1. ZrO2 (polar orthorhombic Pca2₁) doped with La on 12.5% of the cation sublattice and charge-balanced by vacancies on 3.12% of O sites, coherently strained (111) film, 0% biaxial, disorder represented by one Zr28La4O62 quasirandom cell, single ferroelectric domain, 1-axis long, 3-axis parallel to the fluorite-referenced polarization: DFT (PBEsol) (remark: not checked against measurements; the polar phase is strongly distorted) stress-form piezoelectric constant (e33) -0.25 C/m2, stress-form piezoelectric constant (e31) -0.01 C/m2, stress-form piezoelectric constant (e32) -0.57 C/m2, stress-form piezoelectric constant (e15) 0.17 C/m2, stress-form piezoelectric constant (e24) 0.83 C/m2
2. Li-Al co-doped wurtzite ZnO with 4.17% Li and 4.17% Al on the cation sites, unstressed single-domain crystal, disorder represented by a single Zn44Li2Al2O48 quasirandom cell: r²SCAN+rVV10 (remark: not checked against measurements) stress-form piezoelectric constant (e33) 1.31 C/m2, stress-form piezoelectric constant (e31) -0.66 C/m2, stress-form piezoelectric constant (e15) -0.51 C/m2, clamped-film piezoelectric coefficient e31,f -1.34 C/m2
3. ZrO2 (polar orthorhombic Pca2₁) doped with Er on 12.5% of the cation sublattice and charge-balanced by vacancies on 3.12% of O sites, no applied stress, random alloy modelled by one Zr28Er4O62 SQS, single-domain, axis convention: 1 the longest axis, 3 parallel to P on the fluorite-referenced branch: HSE06 hybrid DFT (remark: not checked against measurements; a more distorted form of the stress-free polar phase is lower) stress-form piezoelectric constant (e33) -0.77 C/m2, stress-form piezoelectric constant (e31) -0.79 C/m2, stress-form piezoelectric constant (e32) -1.14 C/m2, stress-form piezoelectric constant (e15) -0.05 C/m2, stress-form piezoelectric constant (e24) 0.68 C/m2
4. wurtzite Al0.67Sc0.33N with 4.17% La on the cation sublattice, unstressed single-domain crystal, disorder represented by a single Al30Sc16La2N48 quasirandom cell: r²SCAN+rVV10 (remark: not checked against measurements) stress-form piezoelectric constant (e33) 2.47 C/m2, stress-form piezoelectric constant (e31) -0.68 C/m2, stress-form piezoelectric constant (e15) -0.34 C/m2, clamped-film piezoelectric coefficient e31,f -2.21 C/m2
5. Pca2₁ ZrO2 with Al on 6.25% and Ta on 6.25% of the cation sites, no applied stress, random alloy modelled by one Zr28Al2Ta2O64 SQS, single-domain, axis convention: 1 the longest axis, 3 parallel to P on the fluorite-referenced branch: r2SCAN meta-GGA (remark: not checked against measurements) stress-form piezoelectric constant (e33) -1.88 C/m2, stress-form piezoelectric constant (e31) -3.05 C/m2, stress-form piezoelectric constant (e32) -2.24 C/m2, stress-form piezoelectric constant (e15) -0.51 C/m2, stress-form piezoelectric constant (e24) 0.87 C/m2
6. La–Al co-doped polar o-phase HfO2 (Pca2_1) with La on 3.12% and Al on 3.12% of cation sites, compensated by vacancies on 1.56% of O sites, no applied stress, random alloy modelled by one Hf30LaAlO63 SQS, single-domain, axis convention: 1 the longest axis, 3 parallel to P on the fluorite-referenced branch: r2SCAN meta-GGA (remark: not checked against measurements) stress-form piezoelectric constant (e33) -1.39 C/m2, stress-form piezoelectric constant (e31) -1.63 C/m2, stress-form piezoelectric constant (e32) -1.57 C/m2, stress-form piezoelectric constant (e15) -0.26 C/m2, stress-form piezoelectric constant (e24) 0.50 C/m2
7. polar orthorhombic (Pca21) HfO2 with uncompensated vacancies on 3.12% of the O sites, (001) film at -2% biaxial strain, Hf32O62 cell, single domain, axis 1 the long one and 3 along the polarization as counted from fluorite: r²SCAN+rVV10 (remark: not checked against measurements) stress-form piezoelectric constant (e33) -1.12 C/m2, stress-form piezoelectric constant (e31) -0.88 C/m2, stress-form piezoelectric constant (e32) -1.49 C/m2, stress-form piezoelectric constant (e15) -0.02 C/m2, stress-form piezoelectric constant (e24) 0.79 C/m2
8. Zn-Ta co-doped wurtzite AlN with 25% Zn and 12.5% Ta on the cation sites, unstressed single-domain crystal, disorder represented by a single Al30Zn12Ta6N48 quasirandom cell: r2SCAN meta-GGA (remark: not checked against measurements) stress-form piezoelectric constant (e33) 1.62 C/m2, stress-form piezoelectric constant (e31) -0.45 C/m2, stress-form piezoelectric constant (e15) -0.24 C/m2, clamped-film piezoelectric coefficient e31,f -1.08 C/m2
9. Pca2₁ ZrO2 with Gd on 6.25% and Ta on 6.25% of the cation sites, no applied stress, random alloy modelled by one Zr28Gd2Ta2O64 SQS, single-domain, axis convention: 1 the longest axis, 3 parallel to P on the fluorite-referenced branch: HSE06 hybrid DFT (remark: not checked against measurements) stress-form piezoelectric constant (e33) -1.49 C/m2, stress-form piezoelectric constant (e31) -2.18 C/m2, stress-form piezoelectric constant (e32) -1.81 C/m2, stress-form piezoelectric constant (e15) -0.33 C/m2, stress-form piezoelectric constant (e24) 0.68 C/m2
10. Pca2₁ ZrO2 with Al on 12.5% and Ta on 12.5% of the cation sites, no applied stress, random alloy modelled by one Zr24Al4Ta4O64 SQS, single-domain, axis convention: 1 the longest axis, 3 parallel to P on the fluorite-referenced branch: r2SCAN meta-GGA (remark: not checked against measurements) stress-form piezoelectric constant (e33) -2.15 C/m2, stress-form piezoelectric constant (e31) -4.00 C/m2, stress-form piezoelectric constant (e32) -2.41 C/m2, stress-form piezoelectric constant (e15) -0.65 C/m2, stress-form piezoelectric constant (e24) 0.68 C/m2
11. polar orthorhombic (Pca21) ZrO2 with Lu on 3.12% of the cation sites and Nb on 3.12% of the cation sites, stress-free, one quasi-random Zr30LuNbO64 cell, single domain, axis 1 the long one and 3 along the polarization as counted from fluorite: r2SCAN meta-GGA (remark: not checked against measurements) stress-form piezoelectric constant (e33) -1.51 C/m2, stress-form piezoelectric constant (e31) -2.12 C/m2, stress-form piezoelectric constant (e32) -1.94 C/m2, stress-form piezoelectric constant (e15) -0.33 C/m2, stress-form piezoelectric constant (e24) 0.76 C/m2
12. Te-alloyed polar Pca2₁ ZrO2 with Te on 3.12% of cation sites, no applied stress, random alloy modelled by one Zr31TeO64 SQS, single-domain, axis convention: 1 the longest axis, 3 parallel to P on the fluorite-referenced branch: r²SCAN+rVV10 (remark: not checked against measurements) stress-form piezoelectric constant (e33) -1.42 C/m2, stress-form piezoelectric constant (e31) -1.63 C/m2, stress-form piezoelectric constant (e32) -1.71 C/m2, stress-form piezoelectric constant (e15) -0.25 C/m2, stress-form piezoelectric constant (e24) 0.72 C/m2
13. polar orthorhombic (Pca21) Hf0.5Zr0.5O2 with S on 3.12% of the anion sites, no applied stress, random alloy modelled by one Hf16Zr16O62S2 SQS, single-domain, axis convention: 1 the longest axis, 3 parallel to P on the fluorite-referenced branch: HSE06 hybrid DFT (remark: not checked against measurements) stress-form piezoelectric constant (e33) -1.42 C/m2, stress-form piezoelectric constant (e31) -1.73 C/m2, stress-form piezoelectric constant (e32) -1.64 C/m2, stress-form piezoelectric constant (e15) -0.28 C/m2, stress-form piezoelectric constant (e24) 0.62 C/m2
14. B4 Al0.75Sc0.25N with 8.33% As occupancy of the anion site, unstressed single-domain crystal, disorder represented by a single Al36Sc12N44As4 quasirandom cell: DFT-LDA (remark: not checked against measurements) stress-form piezoelectric constant (e33) 2.52 C/m2, stress-form piezoelectric constant (e31) -0.67 C/m2, stress-form piezoelectric constant (e15) -0.25 C/m2, clamped-film piezoelectric coefficient e31,f -1.93 C/m2
15. Si-alloyed polar Pca2₁ Hf0.5Zr0.5O2 with Si on 6.25% of cation sites, coherently strained (001) film, -2% biaxial, disorder represented by one Hf15Zr15Si2O64 quasirandom cell, single ferroelectric domain, 1-axis long, 3-axis parallel to the fluorite-referenced polarization: DFT-LDA (remark: not checked against measurements) stress-form piezoelectric constant (e33) -1.49 C/m2, stress-form piezoelectric constant (e31) -1.62 C/m2, stress-form piezoelectric constant (e32) -2.19 C/m2, stress-form piezoelectric constant (e15) -0.21 C/m2, stress-form piezoelectric constant (e24) 1.02 C/m2
16. wurtzite BeO with Zn on 41.7% of the cation sites, stress-free, one quasi-random Be28Zn20O48 cell, single domain: r²SCAN+rVV10 (remark: not checked against measurements) stress-form piezoelectric constant (e33) 0.86 C/m2, stress-form piezoelectric constant (e31) -0.41 C/m2, stress-form piezoelectric constant (e15) -0.25 C/m2, clamped-film piezoelectric coefficient e31,f -0.71 C/m2